First-principles data

Crystal & Symmetry & Case & Theory & Remark & C$_{Q}$(⁹³Nb) [MHz] & Quadrupolar asymmetry parameter η$_{Q}$ \\
\hline
monoclinic hafnium oxide & P2$_{1}$/c & Nb-Sn pair (NbHf–SnHf), charge -2, spin 1/2, about C1 symmetry, nucleus: Nb with 7 O at 1.95 to 2.28 Å, part of the defect and with the most spin & hybrid DFT (HSE06) & not checked against measurements & -108 & 0.62 \\